First-principles data

cubic Co4PtTi (F-43m), -1% biaxial strain parallel to (111) | PBEsol+DMFT | largest lasting moment of a d shell in the paramagnet: 0.638 μB | largest instantaneous moment of a d shell: 1.609 μB | mass enhancement of the quasiparticles: 1.916
cubic F6SrV (Fm-3m), using the SrMoF6 cell parameters | r2SCAN (remark: doubtful: the run may have ended in a false, metastable or unconverged electronic or spin state) | density of states within about 0.2 eV of the Fermi level: 1.017 states/eV per atom
rhombohedral Al2As3In3N2 (R3m), using the In3Al2N2P3 cell parameters | HSE06 | calculated band gap: 0.0 eV
tetragonal Ba2CdN2 (I4/mmm) | HSE06@PBE | calculated band gap: 1.1 eV
orthorhombic Al2As3B (Imm2) | DD-r²SCANH | calculated smallest direct gap: 1.814 eV
SrLi2Pd (Cmcm) | MACE-MPA-0 (machine-learned potential) | energy of formation: -0.3 eV per atom
C28H16N2 (C2/c), +2.4% shear strain between [010] and [001] | r²SCAN+D3(BJ)-ATM (remark: doubtful) | hole mass (harmonic mean over directions): 5.168 m_e
tetragonal CoRuTa2 (P4/mmm), at p = 8 GPa | WC | density of states within about 0.4 eV of the Fermi level: 0.916 states/eV per atom | largest spin moment on one atom: 1.113 μB